DFT results

derived from r2SCAN and from the RPA on formation and cohesion (on r2SCAN's orbitals) run on Ti3Si [#194] finished: negative of the RPA formation enthalpy per unit volume = 4.47 kJ/cm³